DFT results

When the Σ5 (310)[001] symmetric tilt GB in CsCl-type RuAl with Ni on Ru sites (1.18 solute atoms/nm²) is calculated with DFT-PBEsol (remark: not checked against measurements; the solute's site lies off the boundary plane), the segregation energy from the same sort of site in bulk RuAl (negative if bound) at the most stable site is 0.15 eV.